Calculated properties

Calculations on a PKA on the Al sublattice of Al2O3 (corundum, CN = 6 (O), 190 atoms, 0 K, one run with E_PKA = 81 eV, direction [1 -0.12 -0.88 -0.05], 38° off a PKA-to-ligand vector, impact parameter b = 0.8 Å to Al 2.7 Å ahead) with RPBE on r2SCAN geometries (remark: not checked against measurements) yield an E_stored (relaxed defect configuration) of 11.25 eV.
Calculations on the reaction CrO2Br(g) → CrO2(g) + Br(g) with PBE0-D3(BJ)//ωB97X-D3(BJ) (remark: not checked against measurements) yield a BDE at 0 K of 2.93 eV.
With r2SCAN+rVV10//rev-vdW-DF2, we obtain for a (331) slab of PtAl2 (space group Fm-3m, cubic) (outer planes as cut: Al/Pt/Al/Al at depths of 0.0/0.3/0.7/1.4 Å) (remark: not checked against measurements) an E_surf of 1.7 J/m2.
Calculations on the aqueous oxidation of the Ge-H bond of GeH(GeH3)2-H (a cluster model of germanium) by H2O2 with HF (extra explicit H2O: 3, etchant: 1 M and preassociated, oxidation: single-step) with r2SCAN-D4/SMD//B3LYP-D4 (remark: this method missed its lab check) yield a reactant-complex free energy at 25 °C, referenced to the free reactants of 24.4 kJ/mol, a Gibbs energy of the transition state relative to the separated reactants (Ge-O forms, H-O forms, Ge-H breaks, O-O breaks and H transfer, 25 °C) of 79.7 kJ/mol and a Gibbs free energy change from the separated reactants to the product complex at 25 °C of -345.6 kJ/mol.
Calculations on Rh(acac)(CO)2/Rh(211) (acac: acetylacetonate) with rev-vdW-DF2 (remark: this method missed its lab check; some starts fell apart, so it may be short-lived) yield an adsorption energy, with more negative values meaning stronger binding of -4.12 eV and a ΔE_form (ref. Rh(s), CH4(g), H2O(g), H2(g)) of 5.61 eV.
Calculations on an In atom (bonded to 5 O; 3.34 Å from the defect) at interstitial H (charge -1; as H on metal; nearest metals Zn at 1.7 Å, Ga at 1.7 Å, Zn at 2.3 Å, Zn at 2.7 Å and Ga at 3.1 Å) in amorphous In-Ga-Zn-O (In:Ga:Zn = 4:1:1) with DFT-r2SCAN (remark: not checked against measurements; a learned potential made the glass; usually not the lowest form at this charge; without the cell's charged background, about 0.2 eV higher per unit of positive charge; with the core hole its sign may differ) yield an initial-state chemical shift of the In 1s binding energy from its mean in the defect-free film of 0.07 eV and an In 1s binding energy shift without final-state effects, relative to the same atom in the absence of the defect of 0.09 eV.
Calculations on wurtzite-structure GaN with 16.7% of its cation sites occupied by Lu (unstressed, disorder represented by a single Ga40Lu8N48 quasirandom cell) with HSE06 on r2SCAN+rVV10 geometries (remark: this method missed its lab check) yield a calculated E_gap (counting any defect levels) of 3.3 eV.
Calculations on the gas-phase dissociative electron attachment e⁻ + AlMeI → AlI⁻ + CH3 with CCSD(T)//ωB97X-D3(BJ) (remark: not checked against measurements) yield a thermodynamic threshold energy at 0 K of 0.99 eV.
With HSE06 on r2SCAN+rVV10 geometries, we obtain for a substrate-free HfO2 film with a thickness of 7 cation layers, cut parallel to the (011) plane of the polar Pca21 crystal (uncapped clean surfaces, c-axis polar) (remark: not checked against measurements; includes the effect of the field from its faces' net charge; it may have no barrier to the lower form; only metastable) a surface excess energy per unit area relative to the parent crystal, averaged over both sides of 1.749 J/m2 and an energy measured from that of the bulk P21/c monoclinic structure of 651.6 meV per cation.
Calculations on SiCl4 on β-Si3N4(0001) with surface coverages of 6.0 NH2/nm² and 6.0 NH/nm² (adsorbed without dissociation, 0.67/nm²) with rev-vdW-DF2//r2SCAN+rVV10 (remark: not checked against measurements) yield an Ead (negative values indicate attraction to the surface) of -0.36 eV.
With RPBE//r2SCAN+rVV10, we obtain for the removal of one surface atom as PH3(g) on InP(110) surface carrying 2.7 adsorbed hydrogen atoms per nm², with no adsorbates beforehand (lateral cell area of 1.47 nm²) (remark: not checked against measurements; an upper bound) a ΔE_rem (minimum over sites found, any ligands supplied by the surface) of 0.36 eV.
With DFT-r2SCAN, we obtain for a Ga atom (bonded to 4 O; 3.82 Å from the defect) at an O vacancy holding two H (charge +2; as one H on metal and a hydroxyl; the missing O was bonded to 1 In, 1 Ga and 1 Zn; nearest metals Zn at 1.9 Å, In at 2.1 Å, Ga at 2.7 Å, Zn at 3.4 Å and Zn at 3.4 Å) in low-density amorphous InGaZnO4 (5.53 g/cm³) (remark: such values missed their lab check; a learned potential made the glass) a C_Q (e²qQ/h) of ⁷¹Ga of 18.1 MHz and an EFG asymmetry parameter η of 0.86.